Simulation summary

HSE06+D3 gives C16H10ZnN4O2 (P-1) (+1.2% uniaxial strain along [100]) a longest H–neighbour distance in the first coordination sphere of 1.086 Å and a strain averaged over the two transverse directions of -0.351 %. r2SCAN+rVV10 predicts that Sn4H8N2S2 (C2/c) (-1% biaxial strain in the (001) plane) has a longest H–neighbour distance in the first coordination sphere of 1.720 Å and a lattice strain perpendicular to the (001) planes of 0.391 %. HSE06+D3 gives C₃H₇PO₂ (P1̄, #2) (3 GPa) a longest H–neighbour distance in the first coordination sphere of 1.407 Å and a dilatation ΔV/V of -19.46 %. HSE06+D3 predicts that C₂₄H₁₈N₆ (P1̄, #2) (1 GPa) has a longest H–neighbour distance in the first coordination sphere of 1.092 Å and a dilatation ΔV/V of -7.935 %. r2SCAN+D3(BJ) gives C18H16S2 (P21/c) a longest H–neighbour distance in the first coordination sphere of 1.097 Å. rVV10 gives C22H12N2O2S (P-1) (at 1 GPa) a longest H–neighbour distance in the first coordination sphere of 1.091 Å and a dilatation ΔV/V of -5.746 %. HSE06+D3 predicts that C4H4Cl2 (P-1) (at 3 GPa) has a longest H–neighbour distance in the first coordination sphere of 1.082 Å and a dilatation ΔV/V of -18.72 %. HSE06+D3 predicts that C₂H₄N₂O₂ (P2₁/c, #14) (6 GPa) has a longest H–neighbour distance in the first coordination sphere of 1.088 Å and a dilatation ΔV/V of -16.93 %. r2SCAN+D3(BJ) predicts that C₄H₁₁NO₂Te (Pmn2₁, #31) (6 GPa) has a longest H–neighbour distance in the first coordination sphere of 1.093 Å and a dilatation ΔV/V of -20.66 %. HSE06+D3 gives C₁₂H₁₄Cl₂N₂O₈ (P1̄, #2) (3 GPa) a longest H–neighbour distance in the first coordination sphere of 1.085 Å and a dilatation ΔV/V of -12.50 %. r2SCAN+D3(BJ) predicts that C4H5NO4S (P-1) (+1% biaxial strain in the (100) plane) has a longest H–neighbour distance in the first coordination sphere of 1.092 Å and a lattice strain perpendicular to the (100) planes of -1.163 %. r2SCAN+D3(BJ) predicts that C₄H₉N₇ (P2₁/m, #11) (8 GPa) has a longest H–neighbour distance in the first coordination sphere of 1.074 Å and a dilatation ΔV/V of -22.32 %. r2SCAN+D3(BJ) gives C₄H₅N₃O₅ (P1̄, #2) (1 GPa) a longest H–neighbour distance in the first coordination sphere of 1.075 Å and a dilatation ΔV/V of -5.040 %. r2SCAN+D3(BJ) predicts that C₁₂H₁₄Ru (P2₁2₁2₁, #19) (4.5 GPa) has a longest H–neighbour distance in the first coordination sphere of 1.097 Å and a dilatation ΔV/V of -16.25 %. r2SCAN+D3(BJ) predicts that C12H8Br2AuN4 (P-1) (at 5 GPa) has a longest H–neighbour distance in the first coordination sphere of 1.082 Å and a dilatation ΔV/V of -17.80 %. r2SCAN+D3(BJ) gives naphthalene (C₁₀H₈) (0.5 GPa) a longest H–neighbour distance in the first coordination sphere of 1.084 Å and a dilatation ΔV/V of -3.836 %. r2SCAN+D3(BJ) predicts that C4H3BrN2 (P21/c) (at 2 GPa) has a longest H–neighbour distance in the first coordination sphere of 1.085 Å and a dilatation ΔV/V of -11.30 %. r2SCAN+D3(BJ) predicts that C₁₈H₁₀Cl₂O₂S₂ (P1̄, #2) (-2.4% [100] uniaxial strain) has a longest H–neighbour distance in the first coordination sphere of 1.091 Å. HSE06+D3 predicts that C₂₀H₈N₂S₄ (P2₁/c, #14) (2 GPa) has a longest H–neighbour distance in the first coordination sphere of 1.080 Å and a dilatation ΔV/V of -11.05 %. r2SCAN+D3(BJ) gives C₄H₉NO₄Se (Pc, #7) (-0.8% biaxial strain parallel to (001)) a longest H–neighbour distance in the first coordination sphere of 1.092 Å and a lattice strain perpendicular to the (001) planes of 0.867 %. r2SCAN+D3(BJ) gives C8H6N2O2Te4 (P-1) (+2% biaxial strain in the (010) plane) a longest H–neighbour distance in the first coordination sphere of 1.091 Å. r2SCAN+D3(BJ) gives CH7N7O4 (Pc) (+1.2% biaxial strain in the (001) plane) a longest H–neighbour distance in the first coordination sphere of 1.018 Å. r2SCAN+D3(BJ) gives C₆H₉FO₄ (P2₁2₁2₁, #19) (4 GPa) a longest H–neighbour distance in the first coordination sphere of 1.092 Å and a dilatation ΔV/V of -15.12 %. HSE06+D3 predicts that C8H16N2O8S2 (P-1) (at 6 GPa) has a longest H–neighbour distance in the first coordination sphere of 1.332 Å and a dilatation ΔV/V of -15.88 %. r2SCAN+D3(BJ) gives C₆H₁₄O₅ (C2, #5) (1.5 GPa) a longest H–neighbour distance in the first coordination sphere of 1.100 Å and a dilatation ΔV/V of -6.549 %. r2SCAN+rVV10 gives C₆H₁₄N₈NiO₂ (P2₁/c, #14) (8 GPa) a longest H–neighbour distance in the first coordination sphere of 1.086 Å and a dilatation ΔV/V of -19.60 %. r2SCAN+D3(BJ) predicts that C₁₄H₁₂O₈S₄ (P1̄, #2) has a longest H–neighbour distance in the first coordination sphere of 1.090 Å. HSE06+D3 gives C10H10O4S2 (P-1) (at 8 GPa) a longest H–neighbour distance in the first coordination sphere of 1.089 Å and a dilatation ΔV/V of -22.30 %. HSE06+D3 predicts that C₈H₄N₂ (P2₁/c, #14) (0.5 GPa) has a longest H–neighbour distance in the first coordination sphere of 1.081 Å and a dilatation ΔV/V of -4.041 %. HSE06+D3 gives C₇H₈N₄S (P2₁, #4) (-2% biaxial strain parallel to (001)) a longest H–neighbour distance in the first coordination sphere of 1.092 Å.